Computed values

Compound, Case, Method, Remark, Interlayer spacing between the last cation layer of the film and the first electrode layer [Å], Vertical buckling in the electrode's terminating layer at the interface [Å], "Bader charge summed over the near half of the electrode, per interface area [e/nm²]", Bader atomic charge averaged over the film's outermost O atoms [e], Furthest extent of the film's oxygen beyond its last cation layer towards the electrode [Å]
zero-bias junction of FE Hf0.5Zr0.5O2(001) (Pca2_1) with O-terminated RuO2(100) on both sides, "8 cation planes thick, ordered alloy, rutile RuO2 strained to fit the film, abrupt single-domain model, polarization counted from cubic fluorite, with 1/2 N added for each outermost cation at its top interface, polarized toward the top interface, at the interface that the polarization points away from", r2SCAN+rVV10, not checked against measurements, 1.72, 0.35, -0.52, -1.01, 1.57